DFT results

With r2SCAN+rVV10, we obtain for Rb3MgCd2Cl9 [P-3m1] a computed band-gap energy of 3.40 eV.
Calculations on AlAt₄Cu [I4̄] with HSE06 yield a computed band-gap energy of 2.61 eV.
With r2SCAN, we obtain for CoRuSi [P4/nmm] a computed band-gap energy of 0.00 eV.
With HSE06, we obtain for AgDyF₆Fr₂ [Fm3̄m] (remark: 4f levels left out) a computed band-gap energy of 5.10 eV.
With HSE06, we obtain for Ir₃LiO₈ [P2₁/c] a computed band-gap energy of 0.00 eV.
With HSE06, we obtain for BaCa4Se5 [C2/m] a computed band-gap energy of 2.85 eV.
Calculations on B₄NbTi [P6/mmm] with r2SCAN yield a computed band-gap energy of 0.00 eV.
With r2SCAN, we obtain for ZnIrTaO6 [P42nm] a computed band-gap energy of 0.32 eV.
Calculations on Nb₂NdO₈Pr [I4̄] with r2SCAN (remark: 4f levels left out) yield a computed band-gap energy of 4.58 eV.
Calculations on Ni₉Sb₂Sn [P4/mmm] with r2SCAN yield a computed band-gap energy of 0.00 eV.
With r2SCAN, we obtain for Tl2BaPaF8 [I-4m2] a computed band-gap energy of 0.86 eV.
Calculations on Br₆CeMn [P3̄1m] with HSE06 yield a computed band-gap energy of 1.99 eV.
Calculations on CrN [I41md] with HSE06 yield a computed band-gap energy of 0.00 eV.
Calculations on ZnNiMoO(PO4)2 [Pnma] with HSE06 yield a computed band-gap energy of 2.01 eV.
With r2SCAN, we obtain for PdAu5Zn6 [Cmmm] a computed band-gap energy of 0.00 eV.
Calculations on SrTe3O8 [P42/m] with GW (G0W0 from r2SCAN) yield a computed band-gap energy of 4.30 eV.
Calculations on AcPaSb₄Sr₂ [P2/m] with r2SCAN+rVV10 yield a computed band-gap energy of 0.41 eV.
Calculations on Al₂CaCl₈ [I4₁/acd] with HSE06 yield a computed band-gap energy of 6.93 eV.
Calculations on Ni2Rh2AsP [P4mm] with HSE06 yield a computed band-gap energy of 0.00 eV.
Calculations on BiPd2F8 [C2/m] with HSE06 yield a computed band-gap energy of 0.00 eV.
With HSE06, we obtain for C₄H₈CdO₆ [P2₁/c] a computed band-gap energy of 6.27 eV.
Calculations on PaGeO4F [C2/m] with HSE06 yield a computed band-gap energy of 4.83 eV.
Calculations on Br₅KMnPb [C2/c] with HSE06 yield a computed band-gap energy of 4.13 eV.
Calculations on BaNb₂O₇Rb₂ [C2/m] with HSE06 yield a computed band-gap energy of 3.14 eV.